Simulation summary

| crystal | space group | method | volume per atom [A^3/atom] |
|---|---|---|---|
| Ta7Zn6 | R-3m | PET-OMAD-S (machine-learned potential) | 15.5 |